formula, symmetry, case, method, result, measured
K2TaNbO6, P4/mmm, +1.5% uniaxial strain along [100], PET-OMat-S (machine-learned potential), lowest q = 0 optical phonon frequency ν_opt (minus sign if imaginary) -252.2 cm-1, -
Pb2WReO6, #225, -, CHGNet 0.3.0 (machine-learned potential), lowest q = 0 optical phonon frequency ν_opt (minus sign if imaginary) -170.7 cm-1, -
ZrSSe, -, "isolated sheet, isotropic in-plane strain of +1%", GFN1-xTB (tight binding), lowest q = 0 optical phonon frequency ν_opt (minus sign if imaginary) 116.4 cm-1, -
NiAg, #166, -, EAM (force field), lowest q = 0 optical phonon frequency ν_opt (minus sign if imaginary) 94.07 cm-1, -
Li5PH2, #123, -, PET-OMat-S+D3(BJ) (machine-learned potential), lowest q = 0 optical phonon frequency ν_opt (minus sign if imaginary) 253.5 cm-1, -
Nb2Mo, #69, -, PET-OMAD-S (machine-learned potential), lowest q = 0 optical phonon frequency ν_opt (minus sign if imaginary) 122.6 cm-1, -
ordered K0.5Na0.5H, #123, -, PET-OMat-S (machine-learned potential), lowest q = 0 optical phonon frequency ν_opt (minus sign if imaginary) -96.42 cm-1, -
ScTaReZn, #216, -, MACE-MPA-0 (machine-learned potential), lowest q = 0 optical phonon frequency ν_opt (minus sign if imaginary) 124.7 cm-1, -
K2NiF4-type Sr2SnO4, #139, -, PET-OMAD-S (machine-learned potential), lowest q = 0 optical phonon frequency ν_opt (minus sign if imaginary) 79.62 cm-1, -
Ta2WRu, #123, -, PET-OMat-S (machine-learned potential), lowest q = 0 optical phonon frequency ν_opt (minus sign if imaginary) 104.2 cm-1, -
Mo5Ag2, Fmmm, -, PET-OMat-S (machine-learned potential), lowest q = 0 optical phonon frequency ν_opt (minus sign if imaginary) -39.85 cm-1, -
Zn2SeTe, R-3m, -, PET-OMAD-S (machine-learned potential), lowest q = 0 optical phonon frequency ν_opt (minus sign if imaginary) 18.22 cm-1, -
ordered ZnS0.625Se0.375, #156, -, Stillinger-Weber (force field), lowest q = 0 optical phonon frequency ν_opt (minus sign if imaginary) 31.64 cm-1, -
GeSn2N4, #6, -, PET-OMat-S (machine-learned potential), lowest q = 0 optical phonon frequency ν_opt (minus sign if imaginary) 29.29 cm-1, -
Al2Rh, #123, -, DFT (PBE), lowest q = 0 optical phonon frequency ν_opt (minus sign if imaginary) 179.3 cm-1, -
paraelectric LiNbO3, #167, -, DFT (PBE), "lowest q = 0 optical phonon frequency ν_opt (minus sign if imaginary) -212.6 cm-1; orientationally averaged electronic relative permittivity ε_r,∞ 6.397", "LiNbO3 (R3c): electronic permittivity 4.5 (single crystal, at 1060 nm, square of refractive index at 1.06 um)"
ordered Sn0.25Si0.75, #115, using the GeSi3 cell parameters, GFN1-xTB (tight binding), lowest q = 0 optical phonon frequency ν_opt (minus sign if imaginary) 27.90 cm-1, -
Al6NAs5, P3m1, -, PET-OMat-S (machine-learned potential), lowest q = 0 optical phonon frequency ν_opt (minus sign if imaginary) 36.29 cm-1, -
Al2CS, #160, -, PET-MAD-S 1.6 (machine-learned potential), lowest q = 0 optical phonon frequency ν_opt (minus sign if imaginary) 153.8 cm-1, -
InGa2N3, Imm2, -, MACE-MPA-0+D3(BJ) (machine-learned potential), lowest q = 0 optical phonon frequency ν_opt (minus sign if imaginary) 116.6 cm-1, -
WSSe, -, "isolated sheet, isotropic in-plane strain of +2%", DFT (PBE), lowest q = 0 optical phonon frequency ν_opt (minus sign if imaginary) 194.6 cm-1, -
CuPt-ordered In0.5Ga0.5P, #160, +0.75% (0001) biaxial strain, GFN1-xTB (tight binding), lowest q = 0 optical phonon frequency ν_opt (minus sign if imaginary) 54.53 cm-1, -
ordered Ge0.375Si0.625, #38, +3% (001) biaxial strain, GFN1-xTB (tight binding), lowest q = 0 optical phonon frequency ν_opt (minus sign if imaginary) 69.12 cm-1, -
Rh2S3, #167, -, MACE-MPA-0 (machine-learned potential), lowest q = 0 optical phonon frequency ν_opt (minus sign if imaginary) 94.41 cm-1, -